Simulation summary

With PET-OMAD-S (machine-learned potential), we obtain for W3Mo5 in C2 a polycrystalline shear modulus in the Voigt-Reuss-Hill approximation of 103.1 GPa, an aggregate Young's modulus Y (VRH) of 274.8 GPa, a νH of 0.332, a longitudinal acoustic velocity (polycrystalline average) of 5.449 km/s, a transverse wave speed cT in a polycrystalline solid of 2.731 km/s and a Debye temperature ΘD from the average sound velocity of 365.9 K.